{"formula": "In3GaAs2Bi2", "sg": "P-4m2", "xc": "PBEsol+D3", "calculated band gap [eV]": 0.00}
{"formula": "InSc3N4", "sg": "I4/mmm", "xc": "DFT-PBE", "calculated band gap [eV]": 0.57}
{"formula": "FeNi3S8", "sg": "R-3", "xc": "DFT-r2SCAN", "calculated band gap [eV]": 0.00}
{"formula": "silicon(IV) oxide", "sg": "Ima2", "case": "+0.5% biaxial strain in the (001) plane", "xc": "PBE0@PBE", "calculated band gap [eV]": 8.16, "measured": "unstrained SiO2 (phase not stated): band gap = 8.8 eV"}
{"formula": "SnPt2S6", "sg": "P-3m1", "case": "+2% biaxial strain in the (0001) plane", "xc": "DFT-PBE", "calculated band gap [eV]": 0.19}
{"formula": "Ni5AgIn6", "sg": "Pmmm", "case": "+4.5% shear strain between [100] and [010]", "xc": "DFT-PBE", "calculated band gap [eV]": 0.00}
{"formula": "YAl5N6", "sg": "R32", "case": "on the lattice of ScAl5N6", "xc": "PBE0", "calculated band gap [eV]": 4.51}
{"formula": "Pb2GeSe3", "sg": "P-3m1", "case": "+1% biaxial strain in the (10-10) plane, other dimensions held", "xc": "PBE0", "calculated band gap [eV]": 0.00}